First-principles data

Calculations on tetrafluoroammonium tetrafluoroborate ((NF4)(BF4)) [Pbcm, No. 57] with r2SCAN+rVV10 yield a magnetic moment per atom of 0.00 μB/atom.
With r2SCAN+U, we obtain for o-yttrium manganite a magnetic moment per atom of 0.80 μB/atom. As measured, YMnO3 (hexagonal, P63cm) has a saturation moment per atom of 0.04 μB (in a saturating field, average per Mn over oxygen-deficient strained film on Al2O3 with coexisting ferromagnetic and antiferromagnetic regions, SQUID magnetometry).
Calculations on Dy6C3S2 [C2/m, No. 12] with r2SCAN (remark: 4f moments left out; the magnetic order is undecided) yield a magnetic moment per atom of 0.08 μB/atom.
With r2SCAN, we obtain for MgBa2O3 [C2/c, No. 15] a magnetic moment per atom of 0.00 μB/atom.
Calculations on AlGa7As8 [F-43m, No. 216] with HSE06+D3 yield a magnetic moment per atom of 0.00 μB/atom.
Calculations on CuCa [Cmcm, No. 63] with r2SCAN yield a magnetic moment per atom of 0.00 μB/atom.
With r2SCAN+U, we obtain for Y16Mo15O48As [P-1, No. 2] a magnetic moment per atom of 0.04 μB/atom.
Calculations on ZrSc8N6 [R-3, No. 148] with LDA yield a magnetic moment per atom of 0.00 μB/atom.
Calculations on ZrPrO2N [P2_1/c, No. 14] with HSE06 (remark: 4f moments left out) yield a magnetic moment per atom of 0.00 μB/atom.
With r2SCAN+U, we obtain for MnLi2GeO4 [Pmn2_1, No. 31] a magnetic moment per atom of 0.00 μB/atom.
Calculations on Sn2Te2Se [R-3m, No. 166] with optB86b-vdW yield a magnetic moment per atom of 0.00 μB/atom.
Calculations on Ga9Ir3Sm2 [Cmcm, No. 63] with r2SCAN (remark: 4f moments left out) yield a magnetic moment per atom of 0.00 μB/atom.
Calculations on Sc5Ge4 [Pnma] with PBEsol yield a magnetic moment per atom of 0.00 μB/atom.
Calculations on GaGd [Cmcm, No. 63] with r2SCAN yield a magnetic moment per atom of 3.83 μB/atom.
Calculations on neodymium monotelluride (NdTe) [Fm-3m, No. 225] with PBEsol (remark: 4f moments left out) yield a magnetic moment per atom of 0.00 μB/atom.
With r2SCAN, we obtain for NbGa3Hg8Cu4S16 [I-4, No. 82] a magnetic moment per atom of 0.00 μB/atom.